interstitial O near the interface of amorphous La2O3 on amorphous SiO2, 3.2 Å into the amorphous La2O3 from interface 1, bonded to 4 La + 1 O at charge +2, bonded to 4 La at charge -2; HSE06 (remark: one site in one model; a metastable level; includes a wider rearrangement of the stack; the defect moves or rebonds away from this site; not converged with the cell's size; this method missed its lab check); transition level above valence band of amorphous La2O3 (+2/+1) 2.13 eV; transition level below conduction band of amorphous La2O3 (+2/+1) 2.59 eV; transition level above valence band of amorphous SiO2 (+2/+1) 4.24 eV; transition level below conduction band of amorphous SiO2 (+2/+1) 3.23 eV; transition level above valence band of amorphous La2O3 (+1/0) 1.10 eV; transition level below conduction band of amorphous La2O3 (+1/0) 3.63 eV
missing O atom with 2 H atoms added, near the boundary of amorphous La2O3 on amorphous HfO2, z = 0.5 Å into amorphous HfO2, with z = 0 at interface 1; HISS (remark: one site in one model; a metastable level in HSE06; the glass itself may hold the carrier; includes a wider rearrangement of the stack; its depth differs with its charge; the same calculation in HSE06 missed its lab check); transition level above valence band of amorphous La2O3 (+2/+1) 4.72 eV